Computed values

| Crystal | Space group | System | Method | Theoretical largest gap near EF [eV] | Theoretical occupied-unoccupied gap [eV] |
|---|---|---|---|---|---|
| MgZn5O6 | P3m1 | - | r²SCAN | 1.405 | 1.405 |
| ordered PbZr0.5Ti0.5O3 | No. 25 | - | GGA-PBE | 2.309 | 2.309 |
| monoclinic SnCu2S3 | - | copper-site mercury (site 2 of 2), with 25% mercury | PBEsol+D3(BJ) | 0.296 | 0.000 |
| SnSi5C6 | No. 157 | neutral carbon vacancy (site 2 of 3), supercell size: 36 atoms | TASK | 1.815 | 0.000 |